First-principles data

- WReO₆ (P4/mmm), vanadium incorporated on the rhenium sublattice, sublattice concentration 1/4: PBEsol (remark: doubtful) substitutional energy -1.1 eV
- PdS₂ (Pbca), point defect Rh_Pd, sublattice concentration 1/8: MACE-MPA-0 (machine-learned potential) (remark: doubtful: it includes the strain energy of another functional's geometry) substitutional energy 0.0 eV
- Al₇P₃As₄ (C2), point defect Zn_Al (site 2 of 4), sublattice concentration 1/14: PET-OMat-S (machine-learned potential) substitutional energy 1.1 eV
- L11 PtCu (R-3m), Pd substituting for Pt, 1 in 16: PET-OMat-S (machine-learned potential) substitutional energy 0.1 eV
- MgSiN₂ (R-3m), point defect Li_Mg, sublattice concentration 1/7: vdW-DF-cx (remark: doubtful: it includes the strain energy of another functional's geometry) substitutional energy 1.6 eV
- HfTi₂VO₈ (Cmm2), point defect Bi_Ti (site 2 of 2), sublattice concentration 1/4: r2SCAN (remark: doubtful) substitutional energy 6.7 eV
- Cd₄Se₃Te (P4/mmm), point defect Cl_Te, sublattice concentration 1/4: rev-vdW-DF2 (remark: doubtful: it includes the strain energy of another functional's geometry) substitutional energy -1.8 eV
- Sr₂ZnN₂ (I4/mmm), point defect Bi_Sr, sublattice concentration 1/10: PBEsol substitutional energy 3.0 eV
- GaIn₃N₄ (P-43m), point defect Mg_Ga, sublattice concentration 1/4: PBE substitutional energy 0.6 eV
- InSnO₃Br (Pmmm), point defect Bi_Sn, sublattice concentration 1/4: PBE (remark: doubtful: it includes the strain energy of another functional's geometry) substitutional energy 0.7 eV
- Zr₂GeSiO₈ (P-4m2), point defect Sb_Zr, sublattice concentration 1/4: PBEsol substitutional energy 7.4 eV
- MgCdZn₄O₆ (P3m1), point defect S_O (site 3 of 6), sublattice concentration 1/18: MACE-MPA-0+D3(BJ) (machine-learned potential) substitutional energy 2.1 eV